Calculated properties

[PBEsol+DMFT] pseudobrookite-type Sc₂TiO₅, (001) slab, t_film = 10.0 Å: largest long-lived d-shell local moment in the paramagnetic state = 0.028 μ_B, largest unscreened (instantaneous) d-shell local moment = 1.199 μ_B
[HISS] IrAuSn₄ [#123], (101) slab, t_film = 15.0 Å: density of electronic states g(E) within roughly 0.2 eV on either side of the Fermi level = 0.316 states/eV per atom
[r²SCAN+rVV10] SrCo₂Zn₃ [#191], neutral Sr vacancy defect (Vac_Sr), vs. pure elements, 36 atoms/cell: formation enthalpy = 1.29 eV
[r²SCAN+D3(BJ)] WVO4 [I41md], (110) surface, 9.4 Å film: density of electronic states g(E) within roughly 0.2 eV on either side of the Fermi level = 0.279 states/eV per atom
[PBEsol] Ca6TaO8 [Fm-3m]: bulk modulus B_0 = 109 GPa
[PBEsol] Ti₄Ir₃ [#176], (0001) slab, t_film = 11.0 Å: specific surface energy = 2.41 J/m²
[PBEsol] gamma-trititanium pentaoxide [#15], W dopant on a Ti site (W_Ti) (site 1 of 2), 16.7% W substitution: density of electronic states g(E) within roughly 0.4 eV on either side of the Fermi level = 0.443 states/eV per atom
[PBEsol] AgAuAl₂O₄ [#187], neutral Ag vacancy defect (Vac_Ag), 32-atom simulation cell: calculated largest E_g near the Fermi energy = 1.241 eV, calculated electronic gap between occupied and empty levels = 0.000 eV
[r2SCAN] VCr₄Al [#123], (101) slab, t_film = 8.2 Å (remark: doubtful: the run may have ended in a false, metastable or unconverged electronic or spin state): net magnetization = 0.22 μ_B/atom
[HISS] K₂GeF₆ (potassium fluorogermanate) [#225], (110) slab, t_film = 11.6 Å: ionisation energy = 11.14 eV
[r2SCAN] MgZnO₂ [#26]: a-axis length = 3.263 Å, lattice parameter b = 5.615 Å, c = 5.161 Å, crystal density = 4.274 g/cc, average nearest-neighbor distance ⟨d_NN⟩ = 1.964 Å, smallest interatomic separation = 1.957 Å
[PBEsol] La2Ni2Ag [P4/mbm], (101) surface, 10.1 Å film: density of electronic states g(E) within roughly 0.2 eV on either side of the Fermi level = 0.759 states/eV per atom
[HSE06] Zr₃Co₂Cu₃ [#189], (101̄0) slab, t_film = 11.3 Å: WF = 3.62 eV
[PBEsol] Mg₂CdZnS₄ [#156], neutral Zn vacancy defect (Vac_Zn) (site 2 of 2), 48-atom simulation cell (remark: doubtful: the moment doesn't fit the electron count, so bands are partly filled on this k-mesh): net μ_spin per cell = 1.75 μ_B, largest on-site spin moment = 0.284 μ_B
[r2SCAN] SnS [P212121], (001) surface, 8.3 Å film (remark: doubtful: it includes the strain energy of another functional's geometry): specific surface energy = 0.24 J/m²
[HSE06] 3C-SiC [F-43m]: calculated largest E_g near the Fermi energy = 2.227 eV, calculated electronic gap between occupied and empty levels = 2.227 eV; vs experimental value: band gap 2.23 eV (3C, 300 K)
[PBEsol] Mo₅Pt₄ [#139], (110) slab, t_film = 5.9 Å: WF = 4.55 eV
[HISS+SOC] NbSiSe [P4/nmm], sheet, 2 layers: calculated bandgap energy = 0.00 eV
[r2SCAN] Zr3Mo3N4 [R32], W substituting for Zr, 1 in 12: a-axis length = 5.272 Å, c = 15.69 Å, mean distance between the dopant and its 4 nearest neighbours = 2.180 Å, relative variation of the volume per atom = -0.924 %
[SG4] Ba₄SnPbBi₅ [#6] (remark: doubtful: it includes the strain energy of another functional's geometry): energy relative to the composition-weighted average of Ba₄Sn₂Bi₅ and Ba₄Pb₂Bi₅ in their P2/m forms = 1.020 meV atom⁻¹
[r2SCAN] Nb6Mo5Rh [C2/m], neutral Mo vacancy (site 3 of 3), 24-atom cell: average nearest-neighbor outward relaxation at the defect site = -0.037 Å, max. displacement of host atoms = 0.042 Å
[HSE06] Ti₂GaN [#160], (112̄0) slab, t_film = 5.9 Å: WF = 3.26 eV
[MACE-MPA-0 (machine-learned potential)] Sb₃Te₂ [#166], neutral Te vacancy defect (Vac_Te), 65-atom simulation cell, Te-rich chemical potentials (remark: doubtful: it relaxed to a cell whose proportions differ from the given one's by over 8%): formation enthalpy = 0.86 eV
[PBEsol] Ba₄MgIn [#123], neutral Ba vacancy defect (Vac_Ba) (4-fold site), 24-atom simulation cell: density of electronic states g(E) within roughly 0.4 eV on either side of the Fermi level = 1.130 states/eV per atom
[r²SCAN+rVV10] In₂Ga₂SnO₈ [#2], Al dopant on an In site (Al_In), 1/4 substitution: calculated largest E_g near the Fermi energy = 2.366 eV, calculated electronic gap between occupied and empty levels = 2.366 eV
[BEEF-vdW] TiMoC₂ [#166], (101̄0) slab, t_film = 3.5 Å: density of electronic states g(E) within roughly 0.2 eV on either side of the Fermi level = 0.639 states/eV per atom
[HISS] BaCo₂S₃ [#63], Cl dopant on a S site (Cl_S) (4-fold site), 1/12 substitution (remark: doubtful: the cells may be in different spin or electronic states, so their differences needn't come from the stated change): net μ_spin per cell = 17 μ_B, largest on-site spin moment = 2.451 μ_B
[HISS] CdSnWO₆ [#102], neutral Cd vacancy defect (Vac_Cd), 36-atom simulation cell (remark: doubtful: the moment doesn't fit the electron count, so bands are partly filled on this k-mesh): calculated largest E_g near the Fermi energy = 2.624 eV, calculated electronic gap between occupied and empty levels = 0.000 eV, net μ_spin per cell = 1 μ_B, largest on-site spin moment = 0.523 μ_B
[PBEsol+DMFT] VNi₃Se₄ [#215], Ta dopant on a vanadium site (Ta_V), 1/4 substitution: largest long-lived d-shell local moment in the paramagnetic state = 0.300 μ_B, largest unscreened (instantaneous) d-shell local moment = 1.827 μ_B
[r²SCAN+D3(BJ)] Sb₂Ga₂STeSe₄ [#8]: average bond length from Se to its 2 closest atoms = 2.639 Å, average bond length from Te to its 2 closest atoms = 2.681 Å
[r²SCAN+SOC] BaLaPd₂Sb₂ [#164] (remark: doubtful): density of electronic states g(E) within roughly 0.4 eV on either side of the Fermi level = 0.402 states/eV per atom
[r2SCAN] α-aluminum trifluoride [#167], O dopant on a F site (O_F), 1/24 substitution: net μ_spin per cell = 1 μ_B, largest on-site spin moment = 0.744 μ_B